Computed values

According to r2SCAN+rVV10, C13H16N4PtS4 (P-1) has an average Bader volume of N of 15.7 Å3, an average Bader volume of H of 6.4 Å3, an average Bader volume of Pt of 21.4 Å3, an average Bader volume of C of 8.8 Å3 and an average Bader volume of S of 26.3 Å3.
At the r2SCAN level, Fe₃Ni₂Pd (Cmmm, no. 65) shows an Im ε_inter at ħω = 3 eV of 16 and an Im ε_inter at ħω = 5 eV of 5.6.
According to r2SCAN+rVV10, CsKPaCl6 (P-31c) has an energy above the hull (EAH) of 53 meV atom⁻¹, an atomization energy per atom of 4.16 eV per atom, a mass per unit volume of 3.28 g/cc and a formation energy per atom including spin-orbit coupling of -2.333 eV per atom.
At the r2SCAN level, Ba₂Au₄Zn₃In (P4̄m2, no. 115) shows an Im ε_inter at ħω = 0.5 eV of 78, an Im ε_inter at ħω = 0.75 eV of 56, an Im ε_inter at ħω = 1 eV of 39, an Im ε_inter at ħω = 1.25 eV of 25, an Im ε_inter at ħω = 1.5 eV of 26 and an Im ε_inter at ħω = 2 eV of 17.
At the r2SCAN level, Y₂CoCuC (P4/mmm, no. 123) shows a logarithmic volume derivative of the magnetic moment of 5.67 and a bulk modulus (K) of 104 GPa.
At the r2SCAN level, CrW3O12 (P1) shows an elastic constant C44 of 55.3 GPa, an elastic constant C55 of 57.0 GPa, an elastic constant C66 of 21.2 GPa, an elastic constant C14 of 21.4 GPa, an elastic constant C15 of -0.1 GPa and an elastic constant C16 of -1.2 GPa.
At the r2SCAN+rVV10 level, Ba4IrAuI2 (P2/m) shows a Ba 5p PDOS per atom integrated over occupied states of 6.0, a band center ε_5p − E_F of occupied Ba states of -14.12 eV, an Ir 5d PDOS per atom integrated over occupied states of 8.9, a band center ε_5d − E_F of occupied Ir states of -1.73 eV, an Au 5d PDOS per atom integrated over occupied states of 9.8 and a band center ε_5d − E_F of occupied Au states of -4.94 eV.
According to r2SCAN, ordered Sr₀.₂₅Ca₀.₇₅Pt₂ (R3m, no. 160) has a calculated bandgap energy of 0.00 eV.